r2SCAN+rVV10 gives C10H16Br6In2P2 (#6) an elastic stiffness constant C46 of 0.3 GPa.

r2SCAN predicts that Ti5Ta2Nb4 (#12) has an elastic stiffness constant C46 of 1.4 GPa.

r2SCAN+U predicts that Ba2MgFe2B2P4O18 (P1) has an elastic stiffness constant C45 of -3.4 GPa, an elastic stiffness constant C46 of -10.1 GPa and an elastic stiffness constant C56 of -4.4 GPa.

r2SCAN+U predicts that Y2NiCoO6 (#148) has an elastic stiffness constant C11 of 307 GPa, an elastic stiffness constant C12 of 168 GPa, an elastic stiffness constant C13 of 109 GPa, an elastic stiffness constant C33 of 265 GPa, an elastic stiffness constant C44 of 48.2 GPa and an elastic stiffness constant C14 of -16.0 GPa.

r2SCAN gives Ca4Ni4Ge3 (#63) an elastic stiffness constant C11 of 157 GPa, an elastic stiffness constant C12 of 42.5 GPa, an elastic stiffness constant C13 of 49.7 GPa, an elastic stiffness constant C22 of 102 GPa, an elastic stiffness constant C23 of 53.1 GPa and an elastic stiffness constant C33 of 130 GPa.

r2SCAN gives SrMo2O4(AsO4)2 (#14) an elastic stiffness constant C44 of 29.2 GPa, an elastic stiffness constant C55 of 38.3 GPa, an elastic stiffness constant C66 of 26.2 GPa, an elastic stiffness constant C15 of -6.2 GPa, an elastic stiffness constant C25 of 0.5 GPa and an elastic stiffness constant C35 of -18.3 GPa.

r2SCAN predicts that La2ScS3 (#164) has an elastic stiffness constant C11 of 140 GPa, an elastic stiffness constant C12 of 45.3 GPa, an elastic stiffness constant C13 of 76.5 GPa, an elastic stiffness constant C33 of 127 GPa, an elastic stiffness constant C44 of 70.0 GPa and an elastic stiffness constant C14 of 28.1 GPa.

r2SCAN predicts that La3Al2Ge2 (Immm) has an elastic stiffness constant C44 of 39.2 GPa, an elastic stiffness constant C55 of 42.1 GPa and an elastic stiffness constant C66 of 64.3 GPa.

r2SCAN predicts that Ag3AuO2 (#166) has an elastic stiffness constant C11 of 99.7 GPa, an elastic stiffness constant C12 of 99.2 GPa, an elastic stiffness constant C13 of 70.3 GPa, an elastic stiffness constant C33 of 72.7 GPa, an elastic stiffness constant C44 of 3.9 GPa and an elastic stiffness constant C14 of -1.2 GPa.

r2SCAN+U predicts that NiRhF6 (#148) has an elastic stiffness constant C11 of 78.0 GPa, an elastic stiffness constant C12 of 5.2 GPa, an elastic stiffness constant C13 of 40.1 GPa, an elastic stiffness constant C33 of 106 GPa, an elastic stiffness constant C44 of 53.7 GPa and an elastic stiffness constant C14 of -23.5 GPa.

r2SCAN predicts that BaMg2Ge2 (#139) has an elastic stiffness constant C11 of 111 GPa, an elastic stiffness constant C12 of 14.9 GPa, an elastic stiffness constant C13 of 27.3 GPa, an elastic stiffness constant C33 of 76.8 GPa, an elastic stiffness constant C44 of 48.1 GPa and an elastic stiffness constant C66 of 35.2 GPa.

r2SCAN+rVV10 gives C14H18Cl2N2O2 (#2) an elastic stiffness constant C11 of 37.0 GPa, an elastic stiffness constant C12 of 9.8 GPa, an elastic stiffness constant C13 of 8.2 GPa, an elastic stiffness constant C22 of 41.5 GPa, an elastic stiffness constant C23 of 17.5 GPa and an elastic stiffness constant C33 of 21.6 GPa.

r2SCAN gives BaCu5GaP2 (#123) an elastic stiffness constant C11 of 180 GPa, an elastic stiffness constant C12 of 5.5 GPa, an elastic stiffness constant C13 of 68.3 GPa, an elastic stiffness constant C33 of 123 GPa, an elastic stiffness constant C44 of 45.5 GPa and an elastic stiffness constant C66 of 17.5 GPa.

r2SCAN gives SrMoO3(HAsO4)·H2O (C2/c) an elastic stiffness constant C44 of 19.6 GPa, an elastic stiffness constant C55 of 20.1 GPa, an elastic stiffness constant C66 of 4.8 GPa, an elastic stiffness constant C15 of 2.2 GPa, an elastic stiffness constant C25 of -8.4 GPa and an elastic stiffness constant C35 of -7.0 GPa.

r2SCAN+rVV10 predicts that C10H12F6FeN4O6S2 (#2) has an elastic stiffness constant C45 of -0.7 GPa, an elastic stiffness constant C46 of -2.3 GPa and an elastic stiffness constant C56 of 1.3 GPa.

r2SCAN gives Pd5Te (C2/m) an elastic stiffness constant C44 of 52.8 GPa, an elastic stiffness constant C55 of 27.4 GPa, an elastic stiffness constant C66 of 50.5 GPa, an elastic stiffness constant C15 of 0.3 GPa, an elastic stiffness constant C25 of 9.1 GPa and an elastic stiffness constant C35 of 4.3 GPa.

r2SCAN gives PdAg (#12) an elastic stiffness constant C11 of 226 GPa, an elastic stiffness constant C12 of 89.0 GPa, an elastic stiffness constant C13 of 104 GPa, an elastic stiffness constant C22 of 212 GPa, an elastic stiffness constant C23 of 116 GPa and an elastic stiffness constant C33 of 201 GPa.

r2SCAN predicts that CuTiO3 (P-1) has an elastic stiffness constant C24 of 44.2 GPa, an elastic stiffness constant C25 of -7.3 GPa, an elastic stiffness constant C26 of 31.2 GPa, an elastic stiffness constant C34 of 59.8 GPa, an elastic stiffness constant C35 of -36.0 GPa and an elastic stiffness constant C36 of 26.1 GPa.

r2SCAN gives MgCoGa2 (#14) an elastic stiffness constant C44 of 69.9 GPa, an elastic stiffness constant C55 of 73.2 GPa, an elastic stiffness constant C66 of 63.3 GPa, an elastic stiffness constant C15 of 0.7 GPa, an elastic stiffness constant C25 of 3.3 GPa and an elastic stiffness constant C35 of 17.1 GPa.

r2SCAN+U predicts that FeTi(PO4)2 (P21/m) has an elastic stiffness constant C44 of 46.6 GPa, an elastic stiffness constant C55 of 41.5 GPa, an elastic stiffness constant C66 of 35.9 GPa, an elastic stiffness constant C15 of 1.0 GPa, an elastic stiffness constant C25 of 7.6 GPa and an elastic stiffness constant C35 of -17.5 GPa.

r2SCAN gives Bi3O4Cl (#15) an elastic stiffness constant C46 of -2.6 GPa.

r2SCAN gives Ti(AsO4)F (#15) an elastic stiffness constant C46 of -5.2 GPa.

r2SCAN+rVV10 gives CdSnAsP (#24) an elastic stiffness constant C11 of 84.1 GPa, an elastic stiffness constant C12 of 50.1 GPa, an elastic stiffness constant C13 of 50.4 GPa, an elastic stiffness constant C22 of 88.7 GPa, an elastic stiffness constant C23 of 51.1 GPa and an elastic stiffness constant C33 of 84.9 GPa.

r2SCAN+U gives K2Fe(SO4)2·2H2O (#2) an elastic stiffness constant C24 of -0.3 GPa, an elastic stiffness constant C25 of -2.6 GPa, an elastic stiffness constant C26 of -3.1 GPa, an elastic stiffness constant C34 of 6.1 GPa, an elastic stiffness constant C35 of -4.4 GPa and an elastic stiffness constant C36 of -8.1 GPa.

r2SCAN+U predicts that CoP2O6 (#15) has an elastic stiffness constant C46 of -11.4 GPa.

r2SCAN gives BaLaAu (#107) an elastic stiffness constant C11 of 57.5 GPa, an elastic stiffness constant C12 of 24.6 GPa, an elastic stiffness constant C13 of 18.9 GPa, an elastic stiffness constant C33 of 41.4 GPa, an elastic stiffness constant C44 of 9.2 GPa and an elastic stiffness constant C66 of 15.4 GPa.

r2SCAN predicts that ScVO2(SeO3)2 (#14) has an elastic stiffness constant C11 of 125 GPa, an elastic stiffness constant C12 of 18.8 GPa, an elastic stiffness constant C13 of 28.1 GPa, an elastic stiffness constant C22 of 58.5 GPa, an elastic stiffness constant C23 of 19.6 GPa and an elastic stiffness constant C33 of 96.7 GPa.

r2SCAN gives VMnNiIr (#47) an elastic stiffness constant C44 of 156 GPa, an elastic stiffness constant C55 of 142 GPa and an elastic stiffness constant C66 of 111 GPa.

r2SCAN gives Ca3Pt8Au (#160) an elastic stiffness constant C11 of 255 GPa, an elastic stiffness constant C12 of 115 GPa, an elastic stiffness constant C13 of 100 GPa, an elastic stiffness constant C33 of 267 GPa, an elastic stiffness constant C44 of 56.4 GPa and an elastic stiffness constant C14 of -12.2 GPa.

r2SCAN predicts that ScHfZn6 (Amm2) has an elastic stiffness constant C44 of 38.4 GPa, an elastic stiffness constant C55 of 42.8 GPa and an elastic stiffness constant C66 of 70.1 GPa.

r2SCAN+U gives AgNi2TeO6 (P1) an elastic stiffness constant C11 of 262 GPa, an elastic stiffness constant C12 of 131 GPa, an elastic stiffness constant C13 of 107 GPa, an elastic stiffness constant C22 of 244 GPa, an elastic stiffness constant C23 of 106 GPa and an elastic stiffness constant C33 of 225 GPa.

r2SCAN gives Y3RuSi3 (C2/m) an elastic stiffness constant C44 of 78.9 GPa, an elastic stiffness constant C55 of 59.0 GPa, an elastic stiffness constant C66 of 78.6 GPa, an elastic stiffness constant C15 of -9.7 GPa, an elastic stiffness constant C25 of 1.1 GPa and an elastic stiffness constant C35 of 6.5 GPa.